- the reaction AlH(acac)* → Al(acac)* + H* on Al-terminated Ni2Al3(10-11), acac: acetylacetonate: harmonic transition-state theory on r²SCAN+rVV10//rev-vdW-DF2 (remark: the same calculation in rev-vdW-DF2 missed its lab check on barriers; an earlier saddle may be higher) log10 of the forward rate constant in s⁻¹ (200 °C) 5.9, log10 of the forward rate constant in s⁻¹ (300 °C) 7.2, log10 of the forward rate constant in s⁻¹ (400 °C) 8.2, log10 of the backward rate constant in s⁻¹ (300 °C, per site at unit coverages) 10.1
- reaction AlH(Me-amd)* → AlH* + Me-amd* on Al/Cu-terminated θ-CuAl2(101), Me-amd: N,N'-dimethylacetamidinate: harmonic transition-state theory on rev-vdW-DF2 (remark: this method missed its lab check on barriers) log10 of the forward rate constant in s⁻¹ (200 °C) 3.2, log10 of the forward rate constant in s⁻¹ (300 °C) 4.7, log10 of the forward rate constant in s⁻¹ (400 °C) 5.6, log10 of the backward rate constant in s⁻¹ (300 °C, per site at unit coverages) 7.7
- dissociation of adsorbed HCHO into adsorbed CH2 and O on CH2CHCHCH2-precovered Ru(0001) (2.0 CH2CHCHCH2 per nm²), lateral cell area: 1.02 nm²: harmonic transition-state theory on r²SCAN+rVV10//rev-vdW-DF2 (remark: the same calculation in rev-vdW-DF2 missed its lab check on clean surfaces' barriers) log10 of the forward rate constant in s⁻¹ (200 °C) 2.4, log10 of the forward rate constant in s⁻¹ (300 °C) 4.3, log10 of the forward rate constant in s⁻¹ (400 °C) 5.7, log10 of the backward rate constant in s⁻¹ (300 °C, per site at unit coverages) -4.7
- the reaction AlH2Cl* → AlH2* + Cl* on Al/Cu-terminated η2-CuAl(001) (axes b < c < a): harmonic transition-state theory on RPBE//rev-vdW-DF2 log10 of the forward rate constant in s⁻¹ (200 °C) 7.0, log10 of the forward rate constant in s⁻¹ (300 °C) 7.9, log10 of the forward rate constant in s⁻¹ (400 °C) 8.6, log10 of the backward rate constant in s⁻¹ (300 °C, per site at unit coverages) 8.9, log10 of the reaction probability per collision from the gas (300 °C) 0.0
- the reaction SiH2Cl2* → SiH2Cl* + Cl* on Si-terminated CoSi2(111) precovered with 1.3 iPr-amd per nm², 1.49 nm² cell, iPr-amd: N,N'-diisopropylacetamidinate: harmonic transition-state theory on r²SCAN+rVV10//rev-vdW-DF2 (remark: the same calculation in rev-vdW-DF2 missed its lab check on clean surfaces' barriers) log10 of the forward rate constant in s⁻¹ (200 °C) 2.1, log10 of the forward rate constant in s⁻¹ (300 °C) 3.8, log10 of the forward rate constant in s⁻¹ (400 °C) 5.0, log10 of the backward rate constant in s⁻¹ (300 °C, per site at unit coverages) -5.3, log10 of the reaction probability per collision from the gas (300 °C, if the layer doesn't block it) -9.0
- the reaction SiH3CH3* → SiH2CH3* + H* on Si-terminated MnP-type RhSi(011) (axes b < a < c) precovered with 10.1 F per nm², 1.58 nm² cell: harmonic transition-state theory on r²SCAN+rVV10//rev-vdW-DF2 (remark: the same calculation in rev-vdW-DF2 missed its lab check on clean surfaces' barriers; the surface itself rearranges; the layer rearranges into a lower form than its reference; the layer has a lower arrangement that the search missed; counts from the reactant's rearranged layer; may include a further rebuilding of the surface; the barrier may be too low, as DFT didn't follow the whole path) log10 of the forward rate constant in s⁻¹ (200 °C) 12.2, log10 of the forward rate constant in s⁻¹ (300 °C) 12.2, log10 of the forward rate constant in s⁻¹ (400 °C) 12.2
- dissociation of adsorbed HCHO into adsorbed CH2 and O on Mo(110) at an EtCp precoverage of 2.3 nm⁻², lateral cell area: 1.75 nm²: harmonic transition-state theory on r²SCAN+rVV10//rev-vdW-DF2 (remark: the same calculation in rev-vdW-DF2 missed its lab check on clean surfaces' barriers) log10 of the forward rate constant in s⁻¹ (200 °C) 7.8, log10 of the forward rate constant in s⁻¹ (300 °C) 8.8, log10 of the forward rate constant in s⁻¹ (400 °C) 9.4, log10 of the backward rate constant in s⁻¹ (300 °C, per site at unit coverages) -7.0
- adsorbed cyclo[C(CH3)(O)CHCHCHCH] → adsorbed methylcyclopentadienyl + adsorbed oxygen on Pt(111): harmonic transition-state theory on optB88-vdW//rev-vdW-DF2 (remark: the same calculation in rev-vdW-DF2 missed its lab check on barriers) log10 of the forward rate constant in s⁻¹ (200 °C) 3.4, log10 of the forward rate constant in s⁻¹ (300 °C) 5.2, log10 of the forward rate constant in s⁻¹ (400 °C) 6.4, log10 of the backward rate constant in s⁻¹ (300 °C, per site at unit coverages) 3.5
- reaction HfH(NH2)CpCl* → HfH(NH2)(Cp)* + Cl* on Hf/N-terminated HfN(100): harmonic transition-state theory on RPBE//rev-vdW-DF2 log10 of the forward rate constant in s⁻¹ (200 °C) 9.0, log10 of the forward rate constant in s⁻¹ (300 °C) 9.6, log10 of the forward rate constant in s⁻¹ (400 °C) 10.1, log10 of the backward rate constant in s⁻¹ (300 °C, per site at unit coverages) 8.7
- reaction SiH2Cl2* → SiH2Cl* + Cl* on Co/Si-terminated CoSi(100) precovered with 1.9 (Cp) per nm², lateral cell area: 1.56 nm²: harmonic transition-state theory on RPBE//rev-vdW-DF2 (remark: the barrier may be too high, as the path starts above the reactants' lowest state) log10 of the forward rate constant in s⁻¹ (200 °C) 7.5, log10 of the forward rate constant in s⁻¹ (300 °C) 8.5, log10 of the forward rate constant in s⁻¹ (400 °C) 9.1, log10 of the backward rate constant in s⁻¹ (300 °C, per site at unit coverages) 7.7, log10 of the reaction probability per collision from the gas (300 °C, if the layer doesn't block it) -2.2
- the reaction C2H6* → C2H5* + H* on Al/Ru-terminated RuAl(110): harmonic transition-state theory on r²SCAN+rVV10//rev-vdW-DF2 (remark: the same calculation in rev-vdW-DF2 missed its lab check on barriers; the slab's lower magnetic state isn't used) log10 of the forward rate constant in s⁻¹ (200 °C) 6.9, log10 of the forward rate constant in s⁻¹ (300 °C) 8.0, log10 of the forward rate constant in s⁻¹ (400 °C) 8.7, log10 of the backward rate constant in s⁻¹ (300 °C, per site at unit coverages) 4.6, log10 of the reaction probability per collision from the gas (300 °C) -2.9
- the reaction Si2H6* → 2 SiH3* on Si-terminated C54-TiSi2(111) precovered with 15.4 F per nm², 1.36 nm² cell: harmonic transition-state theory on rev-vdW-DF2 (remark: this method missed its lab check on clean surfaces' barriers; the surface itself rearranges; the layer rearranges into a lower form than its reference; it may split as it lands; the layer has a lower arrangement that the search missed; counts from the reactant's rearranged layer; the top may be too high, as its layer is in a higher form than the reactant's; may include a further rebuilding of the surface; only an estimate, as no saddle converged) log10 of the forward rate constant in s⁻¹ (200 °C) -19.2, log10 of the forward rate constant in s⁻¹ (300 °C) -13.5, log10 of the forward rate constant in s⁻¹ (400 °C) -9.6